Computed values

compound & case & theory & remark & isotropic ¹⁷⁷Hf hyperfine coupling a [MHz] & axial ¹⁷⁷Hf hyperfine coupling b (A∥ = a + 2b) [MHz] \\
\hline
monoclinic HfO$_2$ & In-Ta pair (In$_\text{Hf}$–Ta$_\text{Hf}$), charge -1, spin 1/2, about C1 symmetry, nucleus: Hf with 7 O at 2.05 to 2.25 Å, 3.43 Å from the atom with the most spin & r2SCAN on HSE06 geometries & hardly checked against measurements for such a metal; the isotropic part lacks core polarization & 6.91 & 0.37 \\